DFT results

Compound & Method & Remark & Activation barrier from the adsorbed reactant [eV] \\
\hline
elementary step MoO(OH)I$_2$* + * → MoO$_2$I$_2$* + H* on Mo(321) & RPBE//rev-vdW-DF2 & a bond is so stretched that an adsorbate may be little more than its pieces; the barrier may be far too high, as the path may not begin at the reactant's lowest pose & 0.95 \\